Calculated properties

DFT (r2SCAN) predicts that O interstitial defect in a low-density amorphous InGaZnO<sub>4</sub> network (5.24 g cm⁻³) (charge 0, as a peroxide ion, with O bonded to Zn at 1.96 Å, Zn at 2.10 Å, In at 2.23 Å, and O bonded to Zn at 2.01 Å, In at 2.32 Å) (remark: a learned potential made the glass) has an O–O bond distance of 1.522 angstrom, a maximum harmonic wavenumber ν̃_max of the defect atoms, host held fixed of 820 cm-1 and an average Bader effective charge of the O in question of -0.73 e.